- unsaturated bond on a Si atom bonded to three O atoms, close to the interface of SiO2 on Si0.75Ge0.25(001) strained to match Si, 3.6 Å into the amorphous SiO2 from interface 2, total charge 0, reaction: Si-F + H2O → Si-OH + HF: r²SCAN+rVV10 (remark: one path at one site in one model; not checked against measurements) E_IS − [E(neutral passivated site) + E(H2O, gas)] -0.44 eV, transition-state energy relative to the isolated neutral passivated site and gas-phase H2O 0.82 eV
- threefold-coordinated Si atom (O_3≡Si•) near the interface of SiO2 on polar 4H-SiC faces, 4.6 Å into the amorphous SiO2 from interface 1, the Si face, (0001), of 4H-SiC against SiO2, total charge 0, reaction: Si-H + H2O → Si-OH + H2: RPBE (remark: one path at one site in one model; not checked against measurements) E_IS − [E(neutral passivated site) + E(H2O, gas)] 0.26 eV, transition-state energy relative to the isolated neutral passivated site and gas-phase H2O 1.93 eV, final-state energy relative to the isolated neutral passivated site and gas-phase H2O -0.40 eV
- a Si dangling bond (backed by two Si and one O) near the interface of HfO2/SiO2 on Si(001), 0.5 Å into the Si from interface 4, the lower (001) face of Si against SiO2, total charge 0, reaction: Si-H + H2O → Si-OH + H2: r2SCAN (remark: one path at one site in one model; not checked against measurements) E_IS − [E(neutral passivated site) + E(H2O, gas)] -1.36 eV
- threefold-coordinated Si atom bonded to two Ge and one O close to the interface between a HfO2/SiO2 bilayer and Si0.75Ge0.25(001) epitaxially strained to Si, 0.4 Å into the Si0.75Ge0.25 from interface 4, the lower (001) face of Si0.75Ge0.25 against SiO2, total charge 0, reaction: Si-H + H2O → Si-OH + H2: r²SCAN+rVV10 (remark: one path at one site in one model; not checked against measurements) E_IS − [E(neutral passivated site) + E(H2O, gas)] -1.58 eV, transition-state energy relative to the isolated neutral passivated site and gas-phase H2O 0.86 eV
- SiO2 layer on Si(001) (model no. 2), Si dangling bond (backed by three Si, a centre of the Pb family) near the interface, 1.2 Å into the Si from interface 2, total charge 0, reaction: Si-H + H2O → Si-OH + H2: r²SCAN+rVV10 (remark: one path at one site in one model; not checked against measurements) E_IS − [E(neutral passivated site) + E(H2O, gas)] 0.13 eV, final-state energy relative to the isolated neutral passivated site and gas-phase H2O -0.19 eV
- near-interface trivalent silicon (two N back bonds, one O back bond), Si4O5N2 on Si(001), 1.9 Å into the amorphous Si4O5N2 from interface 1, total charge 0, reaction: Si-H + H2O → Si-OH + H2: HISS (remark: one path at one site in one model; not checked against measurements) E_IS − [E(neutral passivated site) + E(H2O, gas)] -0.25 eV, transition-state energy relative to the isolated neutral passivated site and gas-phase H2O 1.79 eV, final-state energy relative to the isolated neutral passivated site and gas-phase H2O -0.83 eV